Compound & Space group & Case & Method & Result \\
\hline
Zr$_{3}$Ru$_{4}$In & #166 & (01$\bar{1}$2) face, terminated by a half-occupied layer of Ru over 2 Zr, 2 Ru and ZrIn and, on the other side, terminated by a half-occupied layer of Ru over ZrIn, 2 Ru and 2 Zr & DFT (r2SCAN) & mean surface energy 2.47 J/m²; mean tensile surface stress averaged over directions 2.6 N/m \\
EuMn$_{2}$As$_{2}$ & #164 & (10$\bar{1}$2) face, terminated by a half-occupied layer of Eu over Mn & DFT (r2SCAN) & mean surface energy 0.89 J/m²; mean tensile surface stress averaged over directions 0.0 N/m \\
WRu$_{3}$ & #221 & (110) face, terminated by 2 Ru over WRu and, on the other side, terminated by WRu over 2 Ru & DFT (r2SCAN) & mean surface energy 3.05 J/m²; mean tensile surface stress averaged over directions 2.5 N/m \\
CuAu-ordered GaAlN$_{2}$ & - & (100) face, terminated by AlN over GaN and, on the other side, terminated by GaN over AlN & DFT (r2SCAN) & mean surface energy 2.28 J/m²; filled surface states above valence top 0.34 eV; empty surface states below conduction bottom 0.30 eV; mean tensile surface stress averaged over directions -0.8 N/m \\
(O$_{2}$)PdF$_{5}$ & #1 & (01$\bar{1}$) face, terminated by F over F, F and O$_{2}$Pd and, on the other side, terminated by F over F and O$_{2}$Pd & r2SCAN+rVV10 & mean surface energy 0.23 J/m²; mean tensile surface stress averaged over directions 0.2 N/m \\
LaRhSi$_{2}$ & #63 & (010) face, terminated by Rh over 2 Si and, on the other side, terminated by La over Si & DFT (r2SCAN) & mean surface energy 1.56 J/m²; mean tensile surface stress averaged over directions -0.8 N/m \\
BaZnMnF6 & P312 & (10-10) surface, ending in half a plane of BaF2 over Zn and, on the other side, ending in half a plane of BaF2 over Mn & r2SCAN+U & mean surface energy 0.59 J/m²; filled surface states above valence top 0.24 eV; mean tensile surface stress averaged over directions 0.0 N/m \\
Gd$_{5}$In$_{3}$O & #140 & (001) face, terminated by 2 Gd over InO and, on the other side, terminated by GdIn$_{2}$ over 2 Gd & DFT (r2SCAN) & mean surface energy 1.10 J/m²; mean tensile surface stress averaged over directions 0.7 N/m \\
Heusler Ni2TiGa & Fm-3m & (111) surface, ending in half a plane of Ni over Ti and, on the other side, ending in half a plane of Ni over Ga & DFT (r2SCAN) & mean surface energy 2.22 J/m²; mean tensile surface stress averaged over directions 1.9 N/m \\
AlTi7N8 & Fm-3m & (311) surface, ending in half a plane of Ti over 4 N & DFT (r2SCAN) & mean surface energy 2.67 J/m²; mean tensile surface stress averaged over directions 0.4 N/m \\
CuIn & #191 & (0001) face, terminated by 2 In over Cu$_{3}$In and, on the other side, terminated by Cu$_{3}$In over 2 In & DFT (r2SCAN) & mean surface energy 0.78 J/m²; mean tensile surface stress averaged over directions 2.4 N/m \\
C15 HoPt$_{2}$ & - & (110) face, terminated by Pt over HoPt and, on the other side, terminated by HoPt over Pt & DFT (r2SCAN) & mean surface energy 1.60 J/m²; mean tensile surface stress averaged over directions 0.1 N/m \\
Ag2HgSiTe2Se2 & Fmm2 & (101) surface, ending in Se over Si and, on the other side, ending in 2 Te over Se & r2SCAN+rVV10 & mean surface energy 0.39 J/m²; mean tensile surface stress averaged over directions 0.0 N/m \\
Cu2MgSiTe4 & I-42m & (110) surface, ending in Te over 2 Cu and, on the other side, ending in MgSiTe2 over Te & r2SCAN+rVV10 & mean surface energy 0.62 J/m²; mean tensile surface stress averaged over directions 0.6 N/m \\
FeGaAl & #47 & (001) face, terminated by Al over FeGa and, on the other side, terminated by FeGa over Al & DFT (r2SCAN) & mean surface energy 1.52 J/m²; mean tensile surface stress averaged over directions 1.0 N/m \\
Bi$_{4}$O$_{7}$ & #2 & (001) face, terminated by O over Bi & DFT (r2SCAN) & mean surface energy 0.68 J/m²; mean tensile surface stress averaged over directions 0.8 N/m \\